Computed values

Calculations on β-AsLi3O4 with HSE yield a volume of 10.4 Å³ per atom.
Calculations on CuLaNi4 [P6/mmm] with r²SCAN yield a volume of 14.2 Å³ per atom.